In2MnZr2S6 [No. 12], Cu(i)^{0} defect, supercell of 33 atoms by r2SCAN (remark: not the ground state) -> net spin magnetic moment per cell 14.02 μB, maximum local spin moment 4.408 μB
Cs2NH5 [No. 8], (010) surface plane, film thickness 8.8 Å by HSE06 -> ionization potential 3.79 eV
Rb2TlBr3 [No. 71], (001) surface plane, film thickness 14.3 Å by HSE06 -> surface energy 0.18 J/m2
Sr2Au4Ge3As [P-4m2], neutral Ge vacancy (4-fold site), 30-atom cell by rev-vdW-DF2 -> average DOS within approximately ±0.4 eV of the Fermi level 0.391 states/eV per atom
BeAg2SiTe4 [No. 82] by r2SCAN -> formation enthalpy -0.20 eV per atom
ordered Sc0.4In0.2Al0.4N [No. 44], In(Al)^{0} defect (site 1 of 2), supercell of 50 atoms by DD-r2SCANH+SOC -> computed width of the largest electronic gap close to EF 2.876 eV, computed HOMO-LUMO energy gap ΔEHL 2.876 eV
MgZn2S3 [No. 119], As(S) defect (next to 4 Zn), 3.7% As substitution by r2SCAN -> net spin magnetic moment per cell 1 μB, maximum local spin moment 0.328 μB
V5Cr4Zn [P4/mmm], (110) surface, 4.1 Å film by HSE06 (remark: doubtful: it includes the strain energy of another functional's geometry) -> surface energy 2.87 J/m2
Cs2Mo3As3 [No. 187], Si(As) defect (site 2 of 2), sublattice concentration 1/12 by SevenNet-0 (machine-learned potential) -> ΔE_sub 0.79 eV
B4CO4 [I-4], (110) surface, 4.0 Å film by r2SCAN+D4 -> surface energy 0.65 J/m2
LiBH4 [No. 40], Ge(B) defect, sublattice concentration 1/8 by PBEsol -> computed width of the largest electronic gap close to EF 2.728 eV, computed HOMO-LUMO energy gap ΔEHL 0.283 eV
ordered Zn0.5Hg0.5Te0.25Se0.75 [No. 8] by Stillinger-Weber (force field) -> volume 26.4 Å^3/atom
TiTaRu2Al4 [No. 99] by r2SCAN -> average DOS within approximately ±0.4 eV of the Fermi level 0.585 states/eV per atom
SrMg3SnN4 [No. 8] by PET-OMAD-S (machine-learned potential) (remark: without LO-TO splitting) -> highest optical phonon frequency at Γ 697 1/cm
TiIr6Rh [No. 225] by HISS -> average DOS within approximately ±0.4 eV of the Fermi level 0.548 states/eV per atom
Mn2Pt6Ni [No. 69], (001) surface plane, film thickness 17.4 Å by r2SCAN (remark: not the ground state) -> average DOS within approximately ±0.2 eV of the Fermi level 0.757 states/eV per atom, spin polarization near the Fermi level 1.93 %, maximum local spin moment 4.272 μB
Mg5IrPd4 [No. 123], (101) surface plane, film thickness 9.3 Å by LDA (remark: doubtful: it includes the strain energy of another functional's geometry) -> surface energy 2.08 J/m2
Ca2ZnO3 [No. 36], (110) surface plane, film thickness 11.2 Å by HSE06 (remark: doubtful: the cells may differ in a second way, such as a distortion that only some of them made, so their differences needn't come from the stated change) -> computed band gap 3.08 eV
ordered Ba0.5Sr0.5 [No. 141], (001) surface plane, film thickness 9.6 Å by r2SCAN -> average DOS within approximately ±0.2 eV of the Fermi level 1.448 states/eV per atom
monoclinic ZrO2 [P21/c], Zn substituting for Zr, 1 in 8 by r2SCAN+rVV10 -> net spin magnetic moment per cell 2 μB, maximum local spin moment 0.727 μB
Sc2VFeO6 [No. 14] by r2SCAN -> formation enthalpy -2.95 eV per atom
MgSnO2 [Ama2], N substituting for O (next to 1 Mg and 3 Sn), 1 in 16 by HSE06 -> ΔE_sub 4.50 eV
TiCu3 [No. 194] by HISS -> average DOS within approximately ±0.2 eV of the Fermi level 0.604 states/eV per atom
WRh8 [No. 139] by r2SCAN+D3(BJ) -> computed band gap 0.00 eV
NbPt7 [No. 2] by r2SCAN -> volume 15.5 Å^3/atom
TiTaGe [I4/mmm], (001) surface, 7.1 Å film by PBEsol -> surface energy 1.55 J/m2
V3AgS6 [No. 148], (11-20) surface plane, film thickness 10.9 Å by PBEsol -> avg. NN distance rNN 2.257 Å, vertical distance between the film's topmost and bottommost nuclei 10.40 Å, shortest interatomic distance d_min 2.167 Å
Sc5S6 [No. 12], (010) surface plane, film thickness 16.3 Å by HSE06 -> computed band gap 0.00 eV
Sc6C2Bi3 [No. 139], (101) surface plane, film thickness 13.0 Å by r2SCAN -> work function φ 3.20 eV
V11Cr [No. 65], (010) surface plane, film thickness 18.8 Å by LDA -> work function φ 5.19 eV
SiAsS [No. 2], nanosheet, layer number N = 1 by LDA -> electron band mass 0.30 m0
SrTiSn3 [No. 194] by SevenNet-l3i5 (machine-learned potential) -> shear modulus (VRH average) 15.08 GPa, polycrystalline Young's modulus (Hill) 40.93 GPa, elastic stiffness c11 74.10 GPa, elastic stiffness c12 43.36 GPa, elastic stiffness c13 33.35 GPa, elastic stiffness c33 64.62 GPa